r2SCAN predicts that a sheet of GeBiSbTe4 (+1.2% biaxial strain in its plane) has a strain energy per atom of 2.058 meV/atom and a mean in-plane 2D stress (positive = tensile) of 1.257 N/m.

r2SCAN gives MgLa2CoAg [P4/mmm] a formation energy per atom of -0.09 eV/atom.

PBEsol gives rhombohedral Sc2InS [#166] a V/N of 20.2 Å³ per atom.

r2SCAN predicts that Nb7Co6 mu phase has a cell length a of 4.953 angstrom, a cell length c of 25.84 angstrom, a ρ of 9.110 g cm⁻³, an average nearest-neighbor distance ⟨dNN⟩ of 2.529 angstrom, a minimum first-shell distance around Nb of 2.501 angstrom and a maximum distance from Nb to its first-shell neighbors of 3.146 angstrom.